DFT results

Formula  Space group  System  Method  Remark  Result
amorphous In-Ga-Zn-O (In:Ga:Zn = 2:1:1)  -  Ga atom (bonded to 4 O; 3.74 Å from the defect) at an O vacancy (charge 0; the missing O was bonded to 1 Ga and 2 Zn; nearest metals Ga at 1.6 Å, Zn at 1.6 Å, Zn at 2.8 Å, Zn at 3.0 Å and Zn at 3.3 Å)  LAK on r2SCAN geometries  such values missed their lab check; a learned potential made the glass  ⁷¹Ga quadrupole coupling C_Q (eQV_zz/h) -7.6 MHz
Al (aluminum)  Fm-3m  F_i center, p(F2) = 1 bar, compound formation neglected  r2SCAN+rVV10 on rescaled r2SCAN geometries  not checked against measurements; beyond the dilute limit, so only a formal value  log₁₀ solubility of F (F/host atomic ratio) at 100 °C 26.3; log₁₀ solubility of F (F/host atomic ratio) at 400 °C 13.0; log₁₀ solubility of F (F/host atomic ratio) at 800 °C 6.9
non-crystalline In-Ga oxide of metal composition In:Ga = 3:1  -  O atom (bonded to 4 In; 3.27 Å from the defect) at an O vacancy (charge 0; the missing O was bonded to 3 In; nearest metals In at 1.7 Å, In at 2.0 Å, In at 2.1 Å, In at 3.7 Å and In at 3.7 Å)  LAK on r2SCAN geometries  such values missed their lab check; a learned potential made the glass; the structure isn't a minimum in HSE06; it may ionize in a larger cell  C_Q(¹⁷O) 0.56 MHz
hydroxylated (-111) surface of monoclinic ZrO2 with 4.5 bridging OH groups per nm²  -  band of the bend of OH bonded to two Zr (the lower in wavenumber of 2 such; 2 modes per cell) at the reacting site after the step O-H* + HfCl4 → O-HfCl3* + HCl, in-plane cell area of 1.3 nm²  GGA-PBEsol  not checked against measurements; the product may have lower forms  IIR per cell (E ⊥ surface) 38 km/mol
scission of surface-bound N2 to 2 surface-bound N atoms on the Al/Co termination of CoAl(110)  -  -  rev-vdW-DF2  this method missed its lab check  activation energy (Ea) relative to the adsorbed reactant state 2.13 eV; ETS relative to the gas-phase reactant 1.19 eV
gas-phase reaction AsMe2(OtBu) → AsMe2 + OtBu  -  -  a collision-limit estimate on ωB97M-V//PBE0-D3(BJ)  not checked against measurements  log10 of the upper limit to the high-pressure-limit rate constant (s⁻¹) at 200 °C -13.9; log10 of the upper limit to the high-pressure-limit rate constant (s⁻¹) at 300 °C -8.1; log10 of the upper limit to the high-pressure-limit rate constant (s⁻¹) at 400 °C -4.1
amorphous HfO2 with 6.7 OH per nm²  -  reaction O-H* + Hf(OtBu)4 → O-Hf(OtBu)3* + tBuOH (Hf(OtBu)4 = tetrakis(tert-butoxo)hafnium) at a full inhibitor layer of bis(dimethylamino)dimethylsilane (bound by SiMe2(NMe2)2 + H* → SiC4H12N* + C2H7N; 1.7 per nm²), less one molecule per cell,, 1.19 nm² cell, gas at 10 Pa  transition-state theory on r2SCAN+rVV10  not checked against measurements; crowded by its periodic images; one patch of a glass that a learned potential made; with estimated vibrations  log10 of the site-normalised net rate (s⁻¹) at 150 °C, parallel reactions not considered 4.0; log10 of the site-normalised net rate (s⁻¹) at 250 °C, parallel reactions not considered 2.9; log10 of the site-normalised net rate (s⁻¹) at 350 °C, parallel reactions not considered 1.2
unsupported 5-cation-layer (111) slab cleaved from ferroelectric o-Hf0.5Zr0.5O2 (Pca21)  -  c-axis polarization, plane-by-plane Hf/Zr alternation, top and bottom each with 2 × (2 F in place of one O) per 45 Å² cell  r2SCAN on r2SCAN+rVV10 geometries  not checked against measurements  parent bulk phase energy with the monoclinic (P21/c) bulk set to zero 54.6 meV per cation; vacuum level (VL) offset of the +P face with respect to the −P face -3.17 eV
amorphous In-Ga-Zn-O (In:Ga:Zn = 1:1:4)  -  O atom (bonded to 1 Ga and 3 Zn; 3.18 Å from the defect) at an O vacancy holding one H (charge -1; as H on metal; the missing O was bonded to 1 In and 3 Zn; nearest metals Ga at 1.5 Å, In at 1.8 Å, Zn at 2.5 Å, Zn at 2.6 Å and Zn at 3.3 Å)  r²SCAN  not checked against measurements; a learned potential made the glass; metals trap two of the electrons, and in HSE06 such forms are almost never as stable as charge +1; without the cell's charged background, about 0.2 eV higher per unit of positive charge; with the core hole its sign may differ  O 1s binding energy shift in the initial-state approximation, relative to the O mean in the pristine film -0.29 eV; change in the atom's initial-state O 1s binding energy on introducing the defect 0.01 eV
Ge (Fd-3m) with As on 3.12% of the Ge sites (1.4×10²¹ cm⁻³)  -  periodic array of neutral dopants, at the undoped r2SCAN lattice, no spin-orbit coupling, conduction band edge taken at L  TASK on r2SCAN geometries  not checked against measurements; the band edge that is followed isn't the host's outermost in this method  calculated band gap Eg of the undoped host 0.785 eV
ZrB2 (zirconium diboride)  P6/mmm  Ni diffusion via vacancies, substitutional on the Zr site, paired with V_Zr  r²SCAN  -  Bader charge on Ni at the saddle point 0.00 e; transition-state nickel magnetic moment 0.0 μ_B; relaxation volume ΔV_rel at the transition state -1.6 Å³; shortest Ni–B separation in the transition-state geometry 2.14 angstrom; shortest Ni–Zr separation in the transition-state geometry 2.63 angstrom
gas-phase dissociative ionization e⁻ + MoCp(allyl) → Mo(allyl) + Cp⁺ + 2 e⁻  -  -  B2GP-PLYP-D3(BJ)//ωB97X-D3(BJ)  not checked against measurements; a ground state's spin is unsure  thermochemical onset at 0 K 12.58 eV
GaN (gallium nitride)  -  Li_Ga center, charge 0, spin 1, about Cs symmetry, nucleus: Ga with 4 N at 1.92 to 1.96 Å, 1.96 Å from the atom with the most spin, mean of 3 alike  HSE  the isotropic part lacks core polarization  ⁶⁹Ga principal hyperfine coupling constant (smallest in magnitude) -45.8 MHz; intermediate-magnitude principal value of the ⁶⁹Ga hyperfine tensor -47.4 MHz; principal value of A(⁶⁹Ga) with the greatest magnitude -47.9 MHz
w-Al0.75Sc0.25N:Ga with Ga at 8.33% of cation sites  -  film orientation (0001), -3% biaxial strain, Al32Sc12Ga4N48 simulation cell, one quasi-random structure  r2SCAN+rVV10  this method missed its lab check  kt² 5.0 %
gas-phase electron-impact dissociative ionization e + CuH2 → CuH⁺ + H + 2e  -  -  ωB97M-V//ωB97X-D3(BJ)  not checked against measurements  thermochemical onset at 0 K 10.69 eV
Si (silicon)  -  Mo_Si center, charge -1, spin 1/2, about D2d symmetry, nucleus: Si with 3 Si at 2.35 to 2.36 Å and 1 Mo at 2.41 Å, 2.41 Å from the atom with the most spin, mean of 4 alike  PBEsol on HSE06 geometries  -  Voronoi spin population of the atom 0.017 electrons